Calculated properties

formula & symmetry & system & theory & result \\
\hline
V6CrMo3 & Amm2 & - & r²SCAN & avg. distance from Mo to its 8 NNs 2.611 angstrom \\
MgZnSe2 & P-4m2 & 2 + 2 superlattice & RS-DDH & calculated band gap 3.10 eV \\